Compound, Symmetry, Case, Functional, Remark, Result
"dimerized (100) face of Si0.5Ge0.5 (2×1 reconstruction, every dimer atom singly Cl-terminated)", -, "methylsilane adsorbed, slab cell with a surface area of 1.22 nm²", transition-state theory on optB88-vdW//r2SCAN+rVV10, not checked against measurements; one random arrangement of the alloy, "150 °C rate constant for desorption as the intact molecule, as log10(k/s⁻¹) 12.6; 250 °C rate constant for desorption as the intact molecule, as log10(k/s⁻¹) 12.9"
Si-site S at the coincidence heterointerface of CoSi2(111) (Si termination) with Ti(0001), -, "on the Si site 0.9 Å from the interface, 1 solute atom per 0.86 nm², 7:12 surface cell match, 10.9° rotation, Ti strained by -2.2% and -2.2%", r²SCAN, "not checked against measurements; an idealized interface, with no sites tried inside the Ti; the partner has distorted; the host has moments that may be an artifact; the interface was relaxed in a higher electronic state", impurity segregation energy with respect to a substitutional lattice site in bulk CoSi2 (negative if bound) -1.30 eV
the gas-phase dissociation TiCl2(NH2)2 → TiCl2(NH2) + NH2, -, -, r2SCAN-D4//ωB97X-D3(BJ), not checked against measurements, ΔE_diss(0 K) 3.51 eV
clean (0001) facet of Ru, -, "reaction Ru(tmm)(CO)3 → Ru(tmm)(CO)3* (between the inhibitors; Ru(tmm)(CO)3 = tricarbonyl(trimethylenemethane)ruthenium) at a full inhibitor layer of thiophene (bound by thiophene → C4H4S*; 2.5 per nm²), less one molecule per cell,, slab cell with a surface area of 1.57 nm²", r2SCAN+rVV10, not checked against measurements; the top may be a constrained point on the way into the layer, "transition-state level, with the zero of energy at the separated reactants -0.59 eV; activation energy Ea referenced to the adsorbed state 0.25 eV"
alpha-Al2O3, -, "substitutional tantalum impurity at the aluminum site (Ta_{Al}), defect charge +2, concentration 1e20 cm⁻³, carrier-phonon scattering not included", HSE06 (partly with r2SCAN force constants) + T-matrix and Boltzmann transport, the same calculation in r2SCAN missed its lab check on dopants that give free carriers; the defect's scattering is probably a little low, ⟨τph-def⁻¹⟩ at 2 THz 5.6 ns⁻¹; ⟨τph-def⁻¹⟩ at 3 THz 150 ns⁻¹; ⟨τph-def⁻¹⟩ at 4 THz 430 ns⁻¹; ⟨τph-def⁻¹⟩ at 6 THz 110 ns⁻¹; ⟨τph-def⁻¹⟩ at 8 THz 140 ns⁻¹; ⟨τph-def⁻¹⟩ at 12 THz 180 ns⁻¹
neutral Xe atom interacting with a neutral W atom in vacuum, -, for the lowest-energy unrestricted determinant found, scalar-relativistic r2SCAN, -, net number of unpaired electrons at 1.8 Å 4; net number of unpaired electrons at 2 Å 4; net number of unpaired electrons at 2.2 Å 6; net number of unpaired electrons at 2.4 Å 6; net number of unpaired electrons at 2.6 Å 6; net number of unpaired electrons at 2.8 Å 6
wurtzite Ga0.75Sc0.25N with 12.5% La on the cation sublattice, -, "σ = 0, single SQS configuration, Ga30Sc12La6N48", r2SCAN+rVV10, not checked against measurements, "κ⊥ (static, perpendicular to c, fixed strain) 12.85; static dielectric constant along c at fixed strain 16.46"
aqueous [SbF2(OH)4]⁻, -, "octahedral, singlet", B3LYP-D4/C-PCM with 12 explicit outer waters, -, average bond distance r(Sb–F) 1.998 Å; mean Sb–OH bond distance 1.989 Å; number of solute–outer water hydrogen bonds with the solute as donor 4; no. of H-bonds accepted from outer H₂O 6
dipolar dissociation (DD) channel e⁻ + SiF(NH2)3 → [NH2]⁻ + [SiF(NH2)2]⁺ + e⁻ (gas phase), -, -, B2GP-PLYP-D3(BJ)//ωB97X-D3(BJ), not checked against measurements, thermochemical threshold at 0 K 10.49 eV
a-Si3N4 with 4.3 NH2/nm² and 4.3 NH/nm², -, "O atom (bonded to 2 O) of intact adsorbed O3, adsorbate coverage of 0.86 per nm²", r2SCAN on r2SCAN+rVV10 geometries, "one small patch, and a learned potential made the glass; the surface is metastable, as it has a lower form; at best metastable, as a reacted form is lower; less sure, as electrons probably drifted into a level that the hole pulls down", "final-state Bader charge of O, including the core-hole charge -0.01 e; adsorbate Bader electron gain in the core-hole state (overstates charge transfer) 0.53"
amorphous In-Ga-Zn-O (In:Ga:Zn = 5:1:6), -, "In atom (bonded to 5 O; to 6 O without the defect; 2.26 Å from the defect) at an O vacancy (charge +2; the missing O was bonded to 1 In and 3 Zn; nearest metals Zn at 2.0 Å, In at 2.3 Å, Zn at 2.4 Å, Zn at 2.5 Å and In at 3.6 Å)", r²SCAN, "such values missed their lab check, which had only other elements; a learned potential made the glass", QCC C_Q for In-115 219 MHz; electric field gradient asymmetry parameter 0.52
amorphous In-Ga-O with In:Ga = 1:2, -, "O atom (bonded to 1 In and 2 Ga; 2.81 Å from the defect) at an O vacancy holding two H (charge 0; as two H on metals; the missing O was bonded to 4 Ga; nearest metals Ga at 1.6 Å, Ga at 2.1 Å, Ga at 2.3 Å, Ga at 2.3 Å and Ga at 3.2 Å)", LAK on r2SCAN geometries, such values missed their lab check; a learned potential made the glass, C_Q (e²qQ/h) of ¹⁷O 4.91 MHz
one Li atom on free-standing monolayer 1H-WSe2 with a vacancy of one W and three of its Se neighbours (cut from the upper face), -, -, HSE06+rVV10 on r2SCAN+rVV10 geometries, not checked against measurements; leaving the opening costs more, "permeation barrier through the sheet from the upper side, relative to the adsorption site where the atom lands 0.28 eV; activation energy for passing through the sheet from below, starting from the landing site 0.18 eV"
gaseous YEtCl2, -, name: dichloro(ethyl)yttrium, B2GP-PLYP-D3(BJ)//ωB97X-D3(BJ), not checked against measurements, VIE 8.92 eV; adiabatic ionization energy 8.01 eV; VEA 0.69 eV; EA_ad (rearranged anion structure) 1.05 eV; vertical detachment energy of the isomerized anion 1.36 eV
surface reaction CH2CCCH2CHC_ads → CH2CCCHCHC_ads + H_ads on single-crystal Ir(211), -, -, harmonic transition-state theory on RPBE//rev-vdW-DF2, -, log10 kf(200 °C) in s⁻¹ 2.6; log10 kf(300 °C) in s⁻¹ 4.5; log10 kf(400 °C) in s⁻¹ 5.9; base-10 logarithm of the per-site reverse rate constant in s⁻¹ at 300 °C and unit coverages 2.7
WC, P-6m2, "freestanding (10-10) thin film (t = 1.26 nm), asymmetric slab of 10 atomic layers, C-terminated top surface, T = 300 K, transport along [1-210]", PBEsol + non-self-consistent spin-orbit coupling on rescaled r2SCAN geometries, not checked against measurements; functionals differ widely on its moments, ballistic conductance per unit width 12.0 G₀/nm; specific ballistic conductance Gb/A 0.741 ×10¹⁵ S/m²; Sharvin conductance per unit area relative to the bulk value 2.48; σ/σ_bulk in the constant relaxation time approximation with τ = τ_bulk 2.54
double-layer HfSe2 with a 180° interlayer rotation and atomic planes stacked AbC CbA from bottom to top, -, "biaxial strain ε = -2%, site order: bottom to top, uppercase = anion", optB86b-vdW, "not checked against measurements; rough, as the gap is nearly or fully closed; sensitive to the choice of valence shells", ΔE vs. AbC AcB stacking 67.66 meV per unit cell; d_int (distance between the layers' facing atomic planes) 3.609 Å
gaseous MoCpMe⁻, -, anion of: (cyclopentadienyl)(methyl)molybdenum, ωB97M-V//ωB97X-D3(BJ), -, GS spin multiplicity 2
Y-for-Ta substitution in amorphous Ta2N, -, site average, r²SCAN, not checked against measurements; a learned potential made the glass; some hops end in hardly any well; only 2 sites gave a value; sites were chosen for an easy hop of the host's atom, migration barrier into a neighboring Ta vacancy 0.63 eV
oxygen vacancy near the a-Al2O3/a-InGa3Zn2O8 interface, -, "1.7 Å into the amorphous InGa3Zn2O8 from interface 2, total charge +1, reaction: H in the O vacancy → the vacancy + H on a nearby anion", r²SCAN, one path at one site in one model; an end point may not be fully relaxed; not checked against measurements, activation energy of the forward reaction 1.69 eV
Y2Ni2In, P4/mbm, r2SCAN structure, r2SCAN + Boltzmann transport with a constant mean free path, "this method missed its lab check; a component's sign depends on the scattering that is assumed; the bands' parts of the mean Hall coefficient nearly cancel, so unequal scattering could change even its sign", initial slope dρ_H/dB of the ordinary Hall resistivity for B ∥ a at 295 K (negative if electron-like) 0.698 ×10⁻¹⁰ m³/C; ordinary part of the weak-field Hall coefficient at 295 K for H//c (RH < 0 if electron-like) -3.30 ×10⁻¹⁰ m³/C; direction-averaged ordinary low-field Hall coefficient RH at 295 K (negative for electrons) -0.634 ×10⁻¹⁰ m³/C
gas-phase reaction BMe2(OiPr) → BMe(OiPr) + Me, -, -, a collision-limit estimate on ωB97M-V//PBE0-D3(BJ), not checked against measurements, upper limit of log10 k∞ (k∞ in s⁻¹) at 200 °C -29.3; upper limit of log10 k∞ (k∞ in s⁻¹) at 300 °C -20.9; upper limit of log10 k∞ (k∞ in s⁻¹) at 400 °C -15.1
bare monoclinic HfO2(001), -, "surface Hf atom (bonded to 5 O, and to S of the adsorbate; 0.8 Å below the adsorbate-free surface's top heavy atom) beside intact adsorbed EtSH, coverage 0.95 per nm²", HSE06 ΔSCF on r2SCAN+rVV10 geometries, "its lab check passed, but had no case like this; the surface is metastable, as it has a lower form; at best metastable, as a reacted form is lower; less sure for a transition metal in a compound", Hf 4f7/2 BE shift from the substrate signal -0.06 eV
the gas-phase dissociation GeH2(C2H4) → GeH2 + C2H4, -, -, ωB97M-V//ωB97X-D3(BJ), not checked against measurements, ΔE_diss(0 K) 0.66 eV
gas-phase reaction SiH3OH → SiHOH + H2, -, -, rev-vdW-DF2//PBE0-D3(BJ), not checked against measurements, molar enthalpy of reaction at 298 K 168.0 kJ mol⁻¹
"free-standing Hf0.5Zr0.5O2 slab (parent phase: polar orthorhombic Pca21, orientation: (111), cation layers: 4)", -, "polar axis along c, alternating Hf and Zr planes, 1 OH⁻ adsorbed on the positive surface and 1 H⁺ on the negative surface per 45 Å² cell", r2SCAN+rVV10, the same calculation in HSE06 missed its lab check; sensitive to the arrangement of H; the k-mesh can miss a band edge, ionization energy from the bulk VBM at the positive polar surface 6.97 eV; bulk-referenced ionization potential of the negatively polarized surface 6.50 eV
"O-deficient, Er-doped monoclinic HfO2 (P21/c), 18.8% of cation sites holding Er and 4.69% of O sites empty for charge neutrality", -, "σ = 0, single SQS configuration, Hf26Er6O61", r2SCAN+rVV10, -, effective number of nearest neighbors of Er 6.5; mean bond length around Er 2.265 Å; effective number of nearest neighbors of Hf 6.4; mean bond length around Hf 2.115 Å; effective number of nearest neighbors of O 3.3; mean bond length around O 2.135 Å
"e + OsF3 → F + OsF2+ + 2e (dissociative ionization, gas phase)", -, -, r2SCAN-D4//ωB97X-D3(BJ), not checked against measurements, thermochemical threshold at 0 K 13.90 eV
GeSi3, P-4m2, "substitutional selenium impurity at the germanium site (Se_{Ge}), atomically ordered alloy", r2SCAN with HSE06 band edges, this method missed its lab check, (2+/1+) thermodynamic transition level above the valence band edge 0.35 eV; (2+/1+) thermodynamic transition level below the conduction band edge 0.57 eV
gaseous InMe2(CH2Ph), -, name: (benzyl)dimethylindium, ωB97M-V//ωB97X-D3(BJ), -, energy of the optimised cation relative to the vertically ionised molecule -0.74 eV
gas-phase dissociation InMe2Et⁻ → InMeEt + CH3⁻, -, -, ωB97M-V//ωB97X-D3(BJ), not checked against measurements, reaction energy for dissociation at 0 K 2.90 eV
"amorphous SiO2 with a methylated surface, used as a model of SiOCH, having 2.8 Si-CH3 and 1.4 OH per square nanometer", -, "reaction [C4H10O3P]* + Ru(PhEt)(Et-chd) → [C4H10O3P]Ru(PhEt)* + Et-chd (Ru(PhEt)(Et-chd) = (1-ethyl-1,4-cyclohexadiene)(ethylbenzene)ruthenium) at a full inhibitor layer of butylphosphonic acid (bound by BuPO3H2 + OH* → PC4H10O3* + H2O; 0.7 per nm²), slab cell with a surface area of 1.45 nm²", rev-vdW-DF2//r2SCAN+rVV10, "not checked against measurements; from a constrained structure, not a true saddle; one patch of a glass that a learned potential made; the constraint may raise the top; the products lie above the transition state; the slab may have a lower form", "transition-state level, with the zero of energy at the separated reactants 2.06 eV"